DFT results

Ni5AuZn6 [Cmmm, No. 65] by DFT-r2SCAN -> colour CIELAB (L*) 79, colour CIELAB (a*) -1, colour CIELAB (b*) 12, colour CIELAB (C*) 12
MgNiIr2B [P4/mmm, No. 123] by DFT-r2SCAN -> states at Fermi level with spin-orbit coupling 0.33 per eV per atom, cohesive energy with spin-orbit coupling 5.35 eV/atom
Ca2Cu(AsO4)2·2H2O [P21/c] by DFT-r2SCAN -> bulk modulus 75 GPa
zinc titanium nitride [I-42d, No. 122] by DFT-r2SCAN -> electron mass (in the ab plane) 0.71 m_e, electron mass (along c) 0.86 m_e